First-principles data

Crystal	Space group	Case	Functional	Remark	Result
gas-phase protolysis MoCp2Cl2 + HCl → MoCpCl3 + CpH	-	-	ωB97M-V//ωB97X-D3(BJ)	this method missed its lab check on activation energies; spin-contaminated; part of the path wasn't followed, so the barrier may be higher	ΔH‡ (298 K, singlet path, vs. separated reactants) 139.4 kJ mol⁻¹
Rh(acac)(cod) adsorbed on Rh(111) precovered with 5.7 CO per nm²	-	1.57 nm² cell, acac: acetylacetonate, cod: 1,5-cyclooctadiene	RPBE//rev-vdW-DF2	the same calculation in rev-vdW-DF2 missed its lab check on clean surfaces	adsorption energy (negative values indicate binding) 1.23 eV; shift in adsorption energy vs. the clean surface (positive if weaker) 0.72 eV
H/Si0.5Ge0.5(100)-(2×1) with 1 H on every dimer atom	-	reaction Si-H* + InMe3 → Si-InMe2* + CH4 (ligand exchange on a hydrogen-ended surface), periodic surface cell, 1.22 nm²	rev-vdW-DF2//r2SCAN+rVV10	not checked against measurements; one random arrangement of the alloy	E_ads of the unreacted molecule (negative = bound) -0.46 eV; energy change on going from the separated reactants to the separated products -1.23 eV; E_rxn with the gaseous product still adsorbed, relative to the separated reactants -1.35 eV; product desorption energy 0.13 eV
alpha-Al2O3	R-3c	interstitial Ir, charge 0, spin 1/2, about C1 symmetry, nucleus: Al with 6 O at 1.85 to 1.97 Å, 4.11 Å from the atom with the most spin	PBEsol on HSE06 geometries	this charge is never the stable one; the isotropic part lacks core polarization	a_iso(²⁷Al) 24.0 MHz; ²⁷Al dipolar hyperfine coupling b (A∥ = a_iso + 2b) 1.68 MHz
zinc-blende InP	F-43m	Se on P's site next to a vacancy of P, charge +1, spin 1/2, about C1 symmetry, nucleus: In with 4 P at 2.55 to 2.57 Å, 8.4 Å from the atom with the most spin	DD-PBE0 on HSE06 geometries	this charge is never the stable one	local spin population from Voronoi analysis 0.016 electrons
amorphous Ga-Zn-O with Ga:Zn = 2:1	-	Zn atom (bonded to 4 O; 3.93 Å from the defect) at an O vacancy holding one H (charge +1; as H on metal; the missing O was bonded to 2 Ga and 1 Zn; nearest metals Zn at 1.9 Å, Ga at 2.0 Å, Ga at 2.5 Å, Ga at 3.1 Å and Ga at 3.2 Å)	HSE06 on r2SCAN geometries	such values missed their lab check; a learned potential made the glass	⁶⁷Zn quadrupole coupling C_Q (eQV_zz/h) -27.8 MHz
the aqueous cleavage of the Si-N bond of SiF2-NH in the ring SiF2NH(SiH2NH) (a cluster model of silicon nitride) by H3PO4	-	3 further explicit waters, etchant at 1 mol/L, associative path	LC-ωPBE-D3(BJ)/SMD//B3LYP-D4	this method missed its lab check	reactant-complex free energy at 25 °C, referenced to the free reactants 30.7 kJ mol⁻¹; G(first intermediate, adduct) − G(separated reactants) at 25 °C 22.7 kJ mol⁻¹; Gibbs free energy change from the isolated reactants to the second transition state (involving 2 H transfers) at 25 °C 26.5 kJ mol⁻¹; Gibbs free energy of the second intermediate (adduct) relative to the separated reactants at 25 °C -60.6 kJ mol⁻¹; ΔG(TS3, H transfer) vs. separated reactants at 25 °C -42.0 kJ mol⁻¹; ΔG(INT3, adduct) vs. separated reactants at 25 °C -40.1 kJ mol⁻¹
Ga2O3 (amorphous)	-	Ga atom (bonded to 5 O at 1.89 to 2.08 Å), pristine, quenched model 5	r2SCAN	such values missed their lab check; a learned potential made the glass	⁷¹Ga NMR quadrupolar coupling parameter C_Q -16.6 MHz; asymmetry parameter of the nuclear quadrupole interaction 0.09
amorphous In-Ga-Zn-O (In:Ga:Zn = 10:1:1)	-	O atom (bonded to 3 In and 1 Zn; 3.90 Å from the defect) at an O vacancy holding two H (charge +2; as one H on metal and a hydroxyl; the missing O was bonded to 2 Ga and 1 Zn; nearest metals Ga at 1.8 Å, Zn at 1.9 Å, Ga at 2.8 Å, Ga at 3.2 Å and In at 3.5 Å)	r2SCAN	such values missed their lab check; a learned potential made the glass	¹⁷O C_Q 3.93 MHz; asymmetry parameter of the nuclear quadrupole interaction 0.56
reaction Co(acac)2* → Co(CH3C(O)CHC(CH2)O)(acac)* + H* on Si-terminated CoSi2(111) precovered with 5.4 Cl per nm²	-	1.49 nm² cell, acac: acetylacetonate	harmonic transition-state theory on r2SCAN+rVV10//rev-vdW-DF2	the same calculation in rev-vdW-DF2 missed its lab check on clean surfaces' barriers; may be too fast, as any rise to the separated fragments isn't counted; may be bound too weakly, as this method favours another spin	log10(k1/s⁻¹), forward step, T = 200 °C 7.3; log10(k1/s⁻¹), forward step, T = 300 °C 8.0; log10(k1/s⁻¹), forward step, T = 400 °C 8.5; log10 of the reactive uptake coefficient at 300 °C, excluding site blocking by the layer 0.0
ordered Mg0.25Zn0.75Se	P-43m	point defect Y_Zn, alloy with ordered site occupancies	r2SCAN with HSE06 band edges	this method missed its lab check	most positive stable charge state 1 e; lowest stable charge state 0.00 e
AlFI3 on Al-terminated D0₂₃-ZrAl3(110)	-	-	rev-vdW-DF2	this method missed its lab check; some starts fell apart, so it may be short-lived	formation energy w.r.t. Al(s) + HF(g) + HI(g) + H2(g) -6.39 eV
the gas-phase protolysis AlH(CH3)I + HI → AlHI2 + CH4	-	-	transition-state theory with Eckart tunneling on r2SCAN-D4//ωB97X-D3(BJ)	the same calculation in ωB97M-V missed its lab check on rates	common logarithm of the high-pressure limiting rate coefficient in cm³ molecule⁻¹ s⁻¹ at 100 °C -13.6; common logarithm of the high-pressure limiting rate coefficient in cm³ molecule⁻¹ s⁻¹ at 200 °C -13.5; common logarithm of the high-pressure limiting rate coefficient in cm³ molecule⁻¹ s⁻¹ at 300 °C -13.5; common logarithm of the high-pressure limiting rate coefficient in cm³ molecule⁻¹ s⁻¹ at 400 °C -13.4
the reaction Mo(N(CH3)2)* → Mo* + N(CH3)2* on Mo/Si-terminated tetragonal MoSi2(110)	-	-	r2SCAN+rVV10//rev-vdW-DF2	this method puts whole depositions too far uphill	reaction energy with each species adsorbed separately 0.76 eV
gas-phase ligand exchange between TaBr5 and SiH(CH3)3 to form TaHBr4 and SiBr(CH3)3	-	-	transition-state theory with Eckart tunneling on PBE0-D3(BJ)//ωB97X-D3(BJ)	not checked against measurements	common logarithm of the high-pressure limiting rate coefficient in cm³ molecule⁻¹ s⁻¹ at 100 °C -20.4; common logarithm of the high-pressure limiting rate coefficient in cm³ molecule⁻¹ s⁻¹ at 200 °C -19.3; common logarithm of the high-pressure limiting rate coefficient in cm³ molecule⁻¹ s⁻¹ at 300 °C -18.5; common logarithm of the high-pressure limiting rate coefficient in cm³ molecule⁻¹ s⁻¹ at 400 °C -18.0
Ta	Im-3m	Bi on Ta's site	optB86b-vdW on r2SCAN geometries	not checked against measurements	solution energy of Bi relative to bulk Bi 0.94 eV